DFT results

formula & space group & system & functional & remark & formation energy [eV] \\
\hline
tetragonal Sr2MnAsO6 & I4/m & neutral O vacancy (V_O) (site 1 of 2), relative to the pure elements, supercell of 40 atoms & PBEsol & - & 3.5 \\
tetragonal Mg-Sc-Rh compound Mg3Sc4Rh & P4/mmm & neutral Sc vacancy (V_Sc) (13-fold site), relative to the pure elements, supercell of 32 atoms & optB86b-vdW & doubtful: it includes the strain energy of another functional's geometry & 1.9 \\
terlinguaite (Hg2OCl) & - & neutral O vacancy (V_O), relative to the pure elements, supercell of 32 atoms & LDA & doubtful: it includes the strain energy of another functional's geometry & 2.6 \\
Ca4MgSe5 & R-3m & neutral O interstitial, 30-atom cell, from the pure elements & PBEsol & - & -1.3 \\
monoclinic hafnium titanium molybdenum silicide HfTiMoSi6 & P2 & neutral Mo-on-Hf antisite defect (Mo_Hf), relative to the pure elements, supercell of 36 atoms & HSE06 & doubtful: it includes the strain energy of another functional's geometry & 0.0 \\
hexagonal Pt-Zn-Sn compound Pt2Zn3Sn2 & P63/mmc & neutral native Zn interstitial (Zn_i), relative to the pure elements, supercell of 42 atoms & PBEsol & doubtful & 1.0 \\
monoclinic SnGe4SSe4 & Cm & neutral interstitial O (O_i), relative to the pure elements, supercell of 30 atoms & HSE06 & doubtful: it includes the strain energy of another functional's geometry & -0.4 \\
Fe6CoSi & P4/mmm & neutral Fe-on-Co antisite, 32-atom cell, from the pure elements & MACE-MPA-0 (machine-learned potential) & - & -0.2 \\
Hf2SnS5Se & - & neutral Se-on-S antisite (site 2 of 5) in a sheet, 27-atom cell, from the pure elements & PBEsol & - & 0.2 \\
orthorhombic Mn-Fe-Ni compound Mn3FeNi12 & Cmmm & neutral Fe-on-Mn antisite defect (Fe_Mn) (site 2 of 2), relative to the pure elements, supercell of 32 atoms & PET-OMat-S (machine-learned potential) & - & 0.1 \\
tetragonal Ti-Nb-Pt compound Ti3NbPt12 & P4/mmm & neutral Pt-on-Ti antisite defect (Pt_Ti) (site 1 of 2), relative to the pure elements, supercell of 32 atoms & MACE-MPA-0 (machine-learned potential) & - & 2.9 \\
InCuGa2O4 & C2/m & neutral Cu vacancy, 32-atom cell, from the pure elements & r²SCAN+SOC & doubtful: it includes the strain energy of another functional's geometry & 0.4 \\
monoclinic thorium zirconium titanium oxide ThZrTiO6 & Cm & neutral Th vacancy (V_Th), relative to the pure elements, supercell of 36 atoms & r²SCAN+D3(BJ)-ATM & - & 19.5 \\
cubic titanium tin oxide Ti6Sn2O & Fm-3m & neutral Sn vacancy (V_Sn), relative to the pure elements, supercell of 36 atoms & PBEsol & - & 3.1 \\
Sc2Cr2CSi2 & C2/m & neutral Si-on-C antisite, 28-atom cell, from the pure elements & r2SCAN & - & 2.6 \\
hexagonal Rh6In3B2Sn2 & P-62m & neutral In-on-Rh antisite defect (In_Rh), relative to the pure elements, supercell of 26 atoms & r2SCAN & - & 1.6 \\
hexagonal hafnium zirconium cobalt antimonide Hf3Zr3CoSb2 & P-62m & neutral Sb vacancy (V_Sb), relative to the pure elements, supercell of 27 atoms & LDA & doubtful: it includes the strain energy of another functional's geometry & 4.7 \\
monoclinic barium strontium calcium oxide Ba2SrCaO4 & P2/m & neutral Ca vacancy (V_Ca), relative to the pure elements, supercell of 32 atoms & PBEsol & - & 7.3 \\
orthorhombic silver tin selenide Ag2SnSe3 & Fdd2 & neutral Se vacancy (V_Se) (site 1 of 3), relative to the pure elements, supercell of 24 atoms & PBEsol & - & 1.5 \\
cubic Nb-Co-Ag compound NbCo4Ag & F-43m & neutral Nb-on-Ag antisite defect (Nb_Ag), relative to the pure elements, supercell of 24 atoms & r2SCAN & - & -1.0 \\
hexagonal rubidium lutetium oxide RbLuO2 & P63/mmc & neutral Lu vacancy (V_Lu), relative to the pure elements, supercell of 32 atoms & PET-OMat-S (machine-learned potential) & - & 12.2 \\
trigonal hafnium platinum selenide HfPt4Se10 & P-3m1 & neutral interstitial H (H_i), relative to the pure elements, supercell of 45 atoms & HSE06+D3(BJ) & doubtful: it includes the strain energy of another functional's geometry & 1.0 \\
tetragonal Mn-Pt compound MnPt8 & I4/mmm & neutral Mn-on-Pt antisite defect (Mn_Pt) (next to 2 Mn and 10 Pt), 27-atom host supercell, Pt-rich regime & r²SCAN+rVV10 & doubtful: it includes the strain energy of another functional's geometry & 0.5 \\
LaInF6 & Fm-3m & neutral H interstitial, 32-atom cell, from the pure elements & r²SCAN+D3(BJ) & - & 2.2 \\
monoclinic cesium potassium silver antimonide Cs3KAg2Sb2 & Pm & neutral Sb-on-Ag antisite defect (Sb_Ag), relative to the pure elements, supercell of 32 atoms & r²SCAN+D3(BJ)-ATM & - & 0.2 \\
Sc4Ag2CuAl & R-3m & neutral Sc vacancy (8-fold site), 32-atom cell, from the pure elements & WC & doubtful: it includes the strain energy of another functional's geometry & 2.3 \\
rhombohedral hafnium vanadium carbide Hf4VC5 & R-3m & neutral Hf vacancy (Vac_Hf) (site 1 of 2), relative to the pure elements, supercell of 30 atoms & MS-PBEl & doubtful: it includes the strain energy of another functional's geometry & 9.5 \\
cubic cobalt platinum telluride Co2PtTe4 & Fd-3m & neutral native Te interstitial (Te_i), relative to the pure elements, supercell of 28 atoms & r²SCAN+rVV10 & - & 3.2 \\
trigonal Hf-Zr-Ni-Bi compound Hf3Zr3NiBi2 & P31m & neutral Hf vacancy (V_Hf), relative to the pure elements, supercell of 27 atoms & HSE06 & doubtful: it includes the strain energy of another functional's geometry & 3.0 \\
trigonal Pd-Ni-In compound PdNi3In6 & P3m1 & neutral In vacancy (V_In) (site 4 of 6), relative to the pure elements, supercell of 30 atoms & r2SCAN & doubtful & 1.5 \\
monoclinic In5AsSb4 & Cm & neutral As-on-In antisite defect (As_In) (next to 2 As and 2 Sb), relative to the pure elements, supercell of 30 atoms & r2SCAN & - & 1.7 \\
monoclinic Au-Cu compound Au8Cu3 & C2/m & neutral interstitial H (H_i), 33-atom host supercell, Cu-rich regime & r²SCAN+SOC & doubtful: it includes the strain energy of another functional's geometry & 0.7 \\